At the r²SCAN level, the (001) face of Sn$_3$Fe$_2$Mn in Cmmm shows a r2SCAN molecular adsorption energy of H$_2$O of -0.35 eV. At the r²SCAN level, the (100) face of Zr$_5$SiSb$_2$ in I4/mcm shows a r2SCAN molecular adsorption energy of H$_2$O of -1.06 eV. At the r²SCAN level, the (10-12) face of Ta$_5$N$_6$ in P6$_3$/mcm shows a r2SCAN molecular adsorption energy of H$_2$O of -1.27 eV. According to r²SCAN, the (10-10) face of Pb$_3$Hf$_5$B in P6$_3$/mcm has a r2SCAN molecular adsorption energy of H$_2$O of -0.96 eV.